{"formula": "α-cristobalite SiO2(101) with 4.9 single silanols per nm²", "case": "C atom (in C6H16O4V; bonded to 3 H and C; one of 4 alike) of the adsorbed product of the step O-VO(OiPr)2* + H2O → O-V(OH)2(OiPr)2* (earlier: VO(OiPr)3 binds at O-H and loses OiPr as iPrOH), coverage 0.61 per nm²", "xc": "PBEsol ΔSCF on r²SCAN+rVV10 geometries", "remark": "its lab check passed, but had no case like this; the product may have lower forms", "C 1s binding energy (referenced to the vacuum level of the adsorbate-free surface, calibrated to one measured line) [eV]": 290.10}
{"formula": "B1-phase Al0.75Sc0.25N with Zn occupying 8.33% and Zr occupying 8.33% of cation sites", "case": "zero external stress, random alloy modelled by one Al28Sc12Zr4Zn4N48 SQS", "xc": "HSE06 on r²SCAN+rVV10 geometries", "remark": "not checked against measurements", "ΔE_VBM with respect to the wurtzite phase (aligned at anion sites) [eV]": 0.98, "conduction-band offset relative to the wurtzite phase, aligned at the anions [eV]": -0.53}
{"formula": "one excess Co atom in organosilicate low-k dielectric (SiCOH) with 1/4 of bridges as CH2", "case": "charge +2 e, most stable site in each amorphous cell, cell-averaged", "xc": "r²SCAN", "remark": "this method missed its lab check; the glass is a bond-switching model", "shortest Co–X distance (X = any atom) [angstrom]": 1.98}
{"formula": "H interstitial in amorphous InGaZnO4", "case": "sample #5, 168 atoms", "xc": "HISS + transition-state theory with r²SCAN prefactors", "remark": "a learned potential made the glass; the activation energy is too high, to judge by measurements", "log₁₀ D_eff (cm² s⁻¹) at 100 °C, accounting for trapping in charge state -1, with the Fermi level at the conduction-band minimum": -20.9, "log₁₀ D_eff (cm² s⁻¹) at 200 °C, accounting for trapping in charge state -1, with the Fermi level at the conduction-band minimum": -17.1}
{"formula": "bilayer Ga2Te3 in the α-In2Se3 structure with oppositely polarized layers (tetrahedral sides inward, AcBbA BcCaB stacking)", "case": "stacking order: bottom → top, anions: uppercase", "xc": "HSE06-D3(BJ) on r²SCAN+rVV10 geometries", "remark": "not checked against measurements; a layer's own planes slip at some shifts, so it may keep its form only by symmetry", "potential step ΔV (upper minus lower vacuum) [mV]": -34.8}
{"formula": "gallium zinc oxide (amorphous, 5 Ga per 1 Zn)", "case": "H atom (neighbours Ga at 1.54 Å (which has 4 O), Ga at 2.07 Å (3 O); nearest O at 2.55 and 2.64 Å) at an O vacancy holding one H (charge -1; as H on metal; the missing O was bonded to 3 Ga; nearest metals Ga at 1.6 Å, Ga at 1.7 Å, Ga at 2.2 Å, Ga at 3.2 Å and Ga at 3.3 Å)", "xc": "HSE06 on r²SCAN geometries", "remark": "such values missed their lab check, which had only other elements; a learned potential made the glass; metals trap two of the electrons", "²H quadrupole coupling constant C_Q [MHz]": 0.090, "electric-field-gradient (EFG) asymmetry η": 0.11}
{"formula": "hydroxylated bixbyite Y2O3(111), with 3.1 bridging OH per nm²", "case": "band of the skeletal bend at Mo bonded to Cl and three O (mixed with the skeletal bend at Y bonded to six O; Y-O stretch of O bonded to Mo and Y; 2 modes per cell) at the reacting site after the step O-H* + MoO2Cl2 → O-MoO2Cl* + HCl, 1.9 nm² cell", "xc": "rev-vdW-DF2", "remark": "such values missed their lab check in r2SCAN+rVV10; the product may have lower forms", "intensity-weighted average harmonic wavenumber [1/cm]": 322}
{"formula": "pristine copper (111) substrate", "case": "O atom (bonded to C and Si; one of 3 alike) of intact adsorbed (3-aminopropyl)triethoxysilane, at a coverage of 0.67/nm²", "xc": "PBEsol ΔSCF on r²SCAN+rVV10 geometries", "remark": "its lab check passed, but had no case like this; the hole is probably overscreened in this small cell", "E_B(O 1s) (E_F = 0, calibrated to one experimental line) [eV]": 532.22}
{"formula": "indium zinc oxide (amorphous, 1 In per 2 Zn)", "case": "O atom (of a hydroxyl; neighbours Zn at 2.05 Å (which has 4 O), In at 2.14 Å (5 O); H at 0.965 Å; 0.97 Å from the defect) at interstitial H (charge -1; as a hydroxyl; nearest metals Zn at 2.7 Å, In at 2.7 Å, Zn at 2.8 Å, Zn at 3.1 Å and Zn at 3.1 Å)", "xc": "HSE06 on r²SCAN geometries", "remark": "such values missed their lab check; a learned potential made the glass; it may ionize in a larger cell; metals trap two of the electrons, and in HSE06 such forms are almost never as stable as charge +1; includes a lasting rearrangement of the glass", "nuclear quadrupole coupling constant C_Q of ¹⁷O [MHz]": -7.06, "electric-field-gradient (EFG) asymmetry η": 0.88}
{"formula": "ordered Hf0.5Zr0.5O2", "sg": "Pc", "case": "O_i-W_Hf complex, polar orthorhombic phase, Hf and Zr in alternate (001) planes, charge -2, spin 1, about C1 symmetry, nucleus: Hf with 7 O at 2.04 to 2.25 Å, 3.59 Å from the atom with the most spin", "xc": "r²SCAN on HSE06 geometries", "remark": "hardly checked against measurements for such a metal; the isotropic part lacks core polarization", "isotropic component of the ¹⁷⁷Hf hyperfine tensor [MHz]": 6.64, "¹⁷⁷Hf anisotropic hyperfine parameter b (A∥ = a + 2b) [MHz]": 0.37}
{"formula": "one H atom on free-standing graphene with a divacancy", "case": "at its deepest site", "xc": "r²SCAN+rVV10", "remark": "bonds of the sheet break open", "out-of-plane distance from the sheet's midplane [angstrom]": 0.01, "net atomic charge of H from Bader analysis [e]": 0.13, "m_H within the PAW augmentation sphere [μ_B]": 0.01, "distance from the guest H to the nearest C atom in the sheet [angstrom]": 1.10, "largest atomic shift in the 2D host lattice [angstrom]": 0.41, "total spin magnetic moment [μ_B]": 1}
{"formula": "polar Pca2₁ phase of HfO2 with 6.25 cat.% Y and compensating vacancies on 1.56% of O sites", "case": "(111) thin film, in-plane biaxial strain -2%, one Hf30Y2O63 quasirandom supercell, homogeneous ferroelectric switching along the Pbcm path in which O²⁻ penetrates the cation planes", "xc": "r²SCAN", "remark": "not checked against measurements", "barrier height for polarization switching [meV per formula unit]": 163.5, "energy offset of the reversed-polarization state from the starting state, without dopant migration [meV per formula unit]": 9.0, "switched charge density along c divided by two (P_s) [μC/cm²]": 67.4}